{"formula": "BaSrO4", "sg": "P4/mmm, #123", "case": "1 + 1 superlattice", "xc": "r2SCAN", "electron band mass [m_e]": 0.58}
{"formula": "titanic chloride", "sg": "P2/c, #13", "xc": "LDA", "remark": "doubtful", "electron band mass [m_e]": 3.90}
{"formula": "CsCl-type CsI", "sg": "Pm-3m", "observed": "electron mass = 0.42 m_e (CsCl type, band mass, not polaron mass)", "xc": "AM05", "electron band mass [m_e]": 0.29}
{"formula": "Mg2ZnCdTe4", "sg": "P-4m2, #115", "case": "1 + 1 superlattice", "xc": "PBEsol", "electron band mass [m_e]": 0.12}